DFT results

With AM05, we obtain for MnBi2Te4 in R-3m a magnetization M of 0.71 μB per atom.
With DFT-r2SCAN, we obtain for CsYNiF6 in Imma a magnetization M of 0.00 μB per atom.
With DFT (LDA), we obtain for Mo3VTe8 in P-6m2 (+1.5% biaxial strain in the (0001) plane) a magnetization M of 0.07 μB per atom.
Calculations on Ni<sub>6</sub>Cs<sub>2</sub>O<sub>7</sub> in Pnnm with PBE+U yield a magnetization M of 0.00 μB per atom.
Calculations on VSn2Se6 in P-3m1 with DFT (LDA) yield a magnetization M of 0.13 μB per atom.
With DFT-PBE, we obtain for a freestanding sheet of VHfSe<sub>4</sub> (on the lattice of HfVS4) a magnetization M of 0.18 μB per atom.
Calculations on CrFePtPd in Pmm2 (+2.25% shear strain between [001] and [010]) with vdW-DF-cx yield a magnetization M of 0.00 μB per atom.
Calculations on MnRuSr<sub>4</sub>O<sub>8</sub> in Cmmm with PBE+U yield a magnetization M of 0.07 μB per atom.
Calculations on RuBiFe2O6 in R3 (at 3 GPa) with DFT-HSE06 yield a magnetization M of 0.10 μB per atom.
Calculations on NiMnP<sub>2</sub>S<sub>6</sub> in C2 with TASK yield a magnetization M of 0.30 μB per atom.
Calculations on rutile VO2 in P42/mnm with rev-vdW-DF2 yield a magnetization M of 0.33 μB per atom.
With DFT (LDA), we obtain for Ni<sub>4</sub>PtFe<sub>3</sub> in P4/mmm a magnetization M of 1.35 μB per atom.
Calculations on VTiO<sub>4</sub> in P-42<sub>1</sub>m (+1.5% biaxial strain in the (001) plane, other dimensions held) with DFT-PBEsol yield a magnetization M of 0.17 μB per atom.
With PBE+U, we obtain for Fe<sub>12</sub>GdB<sub>6</sub> in R-3m a magnetization M of 0.64 μB per atom.
With DFT-PBEsol, we obtain for Mg<sub>2</sub>Ce Laves phase a magnetization M of 0.35 μB per atom.
Calculations on Co<sub>3</sub>Rh in R-3m with DFT-PBE yield a magnetization M of 1.44 μB per atom.
Calculations on NiFe<sub>2</sub> in I4/mmm (+1.6% biaxial strain in the (001) plane) with DFT-PBE yield a magnetization M of 1.93 μB per atom.
Calculations on V<sub>2</sub>Ti<sub>6</sub>Cs<sub>2</sub>O<sub>17</sub> in C2/m with DFT-r2SCAN yield a magnetization M of 0.07 μB per atom.
With DFT-HSE06, we obtain for Li4MnCo3O8 in C2/m a magnetization M of 0.25 μB per atom.
With revPBE, we obtain for VTaC<sub>2</sub> in P3m1 a magnetization M of 0.07 μB per atom.
Calculations on FeCdMg<sub>6</sub>O<sub>8</sub> in P4/mmm (+0.5% biaxial strain in the (001) plane) with DFT-PBE yield a magnetization M of 0.25 μB per atom.
Calculations on Ni<sub>3</sub>PtRu<sub>3</sub>Fe in P-4m2 with DFT-PBEsol yield a magnetization M of 0.32 μB per atom.
Calculations on M'-TaDyO<sub>4</sub> (+2% biaxial strain in the (010) plane) with DFT-PBEsol yield a magnetization M of 0.83 μB per atom.
With DFT-PBEsol, we obtain for Ni<sub>3</sub>Co<sub>3</sub>Fe<sub>2</sub> in Pmmm (+3% biaxial strain in the (001) plane) a magnetization M of 1.48 μB per atom.
With DFT (LDA), we obtain for FeZrRbAs<sub>2</sub> in I-4m2 (spins alternating (110) planes) a magnetization M of 0.00 μB per atom.
Calculations on V<sub>2</sub>Ti<sub>4</sub>Ba<sub>3</sub>O<sub>15</sub> in C2 with PBE+U yield a magnetization M of 0.08 μB per atom.
Calculations on ReSnS<sub>4</sub> in P3m1 (at 1.5 GPa) with DFT (LDA) yield a magnetization M of 0.13 μB per atom.
Calculations on VFeCa<sub>2</sub>O<sub>6</sub> in P4/mmm with DFT-PBE yield a magnetization M of 0.29 μB per atom.
With vdW-DF2, we obtain for Al<sub>2</sub>Co<sub>3</sub>Ni<sub>3</sub> in P-6m2 (on the lattice of Ir3Co3Al2) a magnetization M of 0.62 μB per atom.
Calculations on Co<sub>2</sub>Mo in Fd-3m (-1.2% biaxial strain in the (001) plane) with rev-vdW-DF2 yield a magnetization M of 0.32 μB per atom.
Calculations on CoRb<sub>3</sub>Cs<sub>3</sub>O<sub>4</sub> in P6<sub>3</sub>mc with DFT-r2SCAN yield a magnetization M of 0.00 μB per atom.
Calculations on Pt<sub>4</sub>GeV in P-6m2 with DFT (LDA) yield a magnetization M of 0.18 μB per atom.